Calculated properties

1. Zr2TiHfN4 in P3m1: PET-OMat-S (machine-learned potential) C44 96.00 GPa, Poisson's ratio (Hill) 0.264, isotropic aggregate VP 6.959 km s⁻¹, transverse wave speed cT in a polycrystalline solid 3.939 km s⁻¹, θD from elastic constants 578.8 K
2. Rb3AsO4 in P63: SevenNet-0 (machine-learned potential) C44 9.10 GPa, Poisson's ratio (Hill) 0.359, isotropic aggregate VP 1.964 km s⁻¹, transverse wave speed cT in a polycrystalline solid 0.922 km s⁻¹, θD from elastic constants 103.0 K
3. GaMoRh6 in P4/mmm, no. 123: SevenNet-l3i5 (machine-learned potential) C44 111.9 GPa, Poisson's ratio (Hill) 0.348, isotropic aggregate VP 5.631 km s⁻¹, transverse wave speed cT in a polycrystalline solid 2.718 km s⁻¹, θD from elastic constants 374.7 K
4. Ba3STe2 in I4/mmm, no. 139: PET-MAD-S 1.6 (machine-learned potential) C44 14.61 GPa, Poisson's ratio (Hill) 0.242, isotropic aggregate VP 3.575 km s⁻¹, transverse wave speed cT in a polycrystalline solid 2.087 km s⁻¹, θD from elastic constants 201.4 K
5. Cd2Hg2ZnS5 in I-4m2: PET-OMat-S (machine-learned potential) C44 27.12 GPa, Poisson's ratio (Hill) 0.346, isotropic aggregate VP 3.759 km s⁻¹, transverse wave speed cT in a polycrystalline solid 1.825 km s⁻¹, θD from elastic constants 208.3 K
6. MnNb in Pm-3m, no. 221: GGA-PBEsol C44 66.47 GPa, Poisson's ratio (Hill) 0.324, isotropic aggregate VP 6.433 km s⁻¹, transverse wave speed cT in a polycrystalline solid 3.280 km s⁻¹, θD from elastic constants 455.4 K
7. HfIrYZn in F-43m, no. 216: GGA-PBEsol C44 12.31 GPa, direction-averaged ωp 3.844 eV, mean ρ0 × λ over crystal directions 13.52 10⁻¹⁶ Ω m², Poisson's ratio (Hill) 0.426, isotropic aggregate VP 3.720 km s⁻¹, transverse wave speed cT in a polycrystalline solid 1.335 km s⁻¹
8. CdIn2O6Pb in R3, no. 146: SevenNet-l3i5 (machine-learned potential) C44 40.97 GPa, Poisson's ratio (Hill) 0.344, isotropic aggregate VP 4.954 km s⁻¹, transverse wave speed cT in a polycrystalline solid 2.416 km s⁻¹, θD from elastic constants 335.7 K
9. AlCuTi in P63/mmc, no. 194: EAM (force field) (remark: doubtful: it relaxed to a cell whose proportions differ from the given one's by over 8%) C44 11.43 GPa, Poisson's ratio (Hill) 0.353, isotropic aggregate VP 4.092 km s⁻¹, transverse wave speed cT in a polycrystalline solid 1.950 km s⁻¹, θD from elastic constants 260.4 K
10. HfS2Te2W in P-6m2, no. 187: rVV10 C44 9.53 GPa, Poisson's ratio (Hill) 0.276
11. GeHfSe in P4/nmm, no. 129: GGA-PBEsol C44 85.09 GPa, Poisson's ratio (Hill) 0.233, isotropic aggregate VP 4.807 km s⁻¹, transverse wave speed cT in a polycrystalline solid 2.838 km s⁻¹, θD from elastic constants 355.5 K
12. Ga2Mg2O5 in R3m, no. 160: SevenNet-l3i5 (machine-learned potential) C44 47.45 GPa, Poisson's ratio (Hill) 0.363, isotropic aggregate VP 6.870 km s⁻¹, transverse wave speed cT in a polycrystalline solid 3.188 km s⁻¹, θD from elastic constants 476.6 K
13. CrV3 in P4/mmm, no. 123: HSE C44 -203.6 GPa
14. CdCl2F2Rb2 in I4/mmm, no. 139: PET-MAD-S 1.6+D3(BJ) (machine-learned potential) C44 8.66 GPa, Poisson's ratio (Hill) 0.289, isotropic aggregate VP 3.635 km s⁻¹, transverse wave speed cT in a polycrystalline solid 1.981 km s⁻¹, θD from elastic constants 230.5 K
15. ZnGaSbTe in R3m: PET-MAD-S 1.6 (machine-learned potential) C44 22.87 GPa, Poisson's ratio (Hill) 0.262, isotropic aggregate VP 3.814 km s⁻¹, transverse wave speed cT in a polycrystalline solid 2.166 km s⁻¹, θD from elastic constants 233.7 K
16. PdSi2Y in R-3m, no. 166: MACE-MPA-0 (machine-learned potential) C44 69.27 GPa, Poisson's ratio (Hill) 0.310, isotropic aggregate VP 5.800 km s⁻¹, transverse wave speed cT in a polycrystalline solid 3.042 km s⁻¹, θD from elastic constants 386.1 K
17. NiGeO3 in R3c: GGA-PBEsol (remark: not the ground state) C44 109.6 GPa, maximum local spin moment 1.554 Bohr magnetons, Poisson's ratio (Hill) 0.285, isotropic aggregate VP 7.532 km s⁻¹, transverse wave speed cT in a polycrystalline solid 4.130 km s⁻¹, θD from elastic constants 649.6 K
18. Ga3InPSb3 in P3m1, no. 156: PET-OMAD-S (machine-learned potential) C44 21.23 GPa, Poisson's ratio (Hill) 0.296, empirically predicted hardness HV 3.567 GPa, isotropic aggregate VP 3.889 km s⁻¹, transverse wave speed cT in a polycrystalline solid 2.094 km s⁻¹, θD from elastic constants 229.9 K
19. Ba2N4TiZr in I-4, no. 82: PET-OMAD-S (machine-learned potential) C44 29.27 GPa, Poisson's ratio (Hill) 0.378, isotropic aggregate VP 4.554 km s⁻¹, transverse wave speed cT in a polycrystalline solid 2.015 km s⁻¹, θD from elastic constants 258.9 K
20. Sc2PdAg in P4/mmm: PET-OMAD-S (machine-learned potential) C44 49.21 GPa, Poisson's ratio (Hill) 0.340, isotropic aggregate VP 4.569 km s⁻¹, transverse wave speed cT in a polycrystalline solid 2.249 km s⁻¹, θD from elastic constants 285.1 K
21. IrLiMgSn in F-43m, no. 216: HISS C44 87.52 GPa, Poisson's ratio (Hill) 0.301, isotropic aggregate VP 4.618 km s⁻¹, transverse wave speed cT in a polycrystalline solid 2.466 km s⁻¹, θD from elastic constants 325.9 K
22. HfRhPtMg in I-4m2: PET-OMat-S (machine-learned potential) C44 79.62 GPa, Poisson's ratio (Hill) 0.332, isotropic aggregate VP 4.379 km s⁻¹, transverse wave speed cT in a polycrystalline solid 2.196 km s⁻¹, θD from elastic constants 287.3 K
23. Mg2ScPd in F-43m: GGA-PBEsol C44 42.38 GPa, direction-averaged ωp 4.221 eV, mean ρ0 × λ over crystal directions 11.34 10⁻¹⁶ Ω m², Poisson's ratio (Hill) 0.342, isotropic aggregate VP 4.947 km s⁻¹, transverse wave speed cT in a polycrystalline solid 2.425 km s⁻¹
24. RaSe2Sr in R-3m, no. 166: PET-MAD-S 1.6 (machine-learned potential) C44 32.11 GPa, Poisson's ratio (Hill) 0.232, isotropic aggregate VP 3.574 km s⁻¹, transverse wave speed cT in a polycrystalline solid 2.111 km s⁻¹, θD from elastic constants 212.3 K
25. CdHg2Te6Zn3 in P3m1, no. 156: Stillinger-Weber (force field) C44 15.22 GPa, Poisson's ratio (Hill) 0.330, isotropic aggregate VP 3.326 km s⁻¹, transverse wave speed cT in a polycrystalline solid 1.675 km s⁻¹, θD from elastic constants 178.1 K
26. Rb3OBr in Pm-3m: GGA-PBEsol C44 8.23 GPa, Poisson's ratio (Hill) 0.250, isotropic aggregate VP 3.058 km s⁻¹, transverse wave speed cT in a polycrystalline solid 1.766 km s⁻¹, θD from elastic constants 183.1 K
27. Co8W in I4/mmm, no. 139: PET-OMat-S (machine-learned potential) C44 145.9 GPa, Poisson's ratio (Hill) 0.267, isotropic aggregate VP 5.413 km s⁻¹, transverse wave speed cT in a polycrystalline solid 3.054 km s⁻¹, θD from elastic constants 451.6 K
28. AgCuZn2 in Fm-3m, no. 225: HSE C44 65.51 GPa, Poisson's ratio (Hill) 0.369
29. HfNSnZr in P-6m2, no. 187: MACE-MPA-0 (machine-learned potential) C44 90.97 GPa, Poisson's ratio (Hill) 0.300, isotropic aggregate VP 5.169 km s⁻¹, transverse wave speed cT in a polycrystalline solid 2.762 km s⁻¹, θD from elastic constants 356.7 K
30. AuPt2Sc3 in P4/mmm, no. 123: PET-OMat-S (machine-learned potential) C44 49.23 GPa, Poisson's ratio (Hill) 0.353, isotropic aggregate VP 4.015 km s⁻¹, transverse wave speed cT in a polycrystalline solid 1.912 km s⁻¹, θD from elastic constants 241.4 K
31. ClNa2ORb in P4/mbm, no. 127: GGA-PBEsol C44 9.72 GPa, maximum phonon frequency at Γ (simulation cell) 354.4 cm^-1, median ħω of optical transitions 7.288 eV, Poisson's ratio (Hill) 0.194, isotropic aggregate VP 4.030 km s⁻¹, transverse wave speed cT in a polycrystalline solid 2.482 km s⁻¹
32. AlCLi in F-43m, no. 216: GGA-PBEsol C44 118.4 GPa, Poisson's ratio (Hill) 0.115, isotropic aggregate VP 11.06 km s⁻¹, transverse wave speed cT in a polycrystalline solid 7.297 km s⁻¹, θD from elastic constants 1113 K